First-principles data

| Compound | Symmetry | Case | Method | Remark | Result |
|---|---|---|---|---|---|
| Cd2ZnHgSSe3 | Pm | Sb substituting for Se (next to 1 Cd, 2 Hg and 1 Zn), 1 in 12 | r²SCAN | doubtful: it includes the strain energy of another functional's geometry | substitution energy 1.94 eV |
| Ga5AlAs6 | P3m1 | Ti substitutional on Ga (site 1 of 5), 1/15 substitution | GGA-PBE | doubtful: the moment doesn't fit the electron count, so bands are partly filled on this k-mesh | net spin moment of the cell 0.780 μB; largest spin moment on one atom 0.507 μB |
| NbWS2Se2 | P3m1 | - | PBE+D3(BJ) | - | lattice constant a 3.287 Å; lattice constant c 12.35 Å |
| ScAlN2 | Cmmm | neutral Al vacancy, under +1.6% of biaxial strain in the (110) plane ({100} on the underlying cubic axes), 32-atom cell, from the pure elements | LDA | doubtful: it includes the strain energy of another functional's geometry | defect formation energy 6.44 eV |
| WMo2 (001) | Fmmm | slab thickness = 6.7 Å | PET-OMAD-S (machine-learned potential) | - | surface energy 3.07 J/m² |
| ordered In0.75Ga0.25Se | P3m1 | neutral In vacancy defect (site 1 of 3), relative to the pure elements, supercell of 32 atoms | r2SCAN+D3(BJ) | doubtful: it includes the strain energy of another functional's geometry | defect formation energy 3.01 eV |
| CuAuSn (001) | I4/mmm | slab thickness = 12.8 Å | r²SCAN | doubtful: it includes the strain energy of another functional's geometry | surface energy 0.72 J/m² |
| Ga3Al3N3As2P | P31m | Zn substitutional on Ga (3-fold site), 1/9 substitution | GGA-PBEsol | - | density of states within about 0.4 eV of the Fermi level 0.140 states/eV per atom |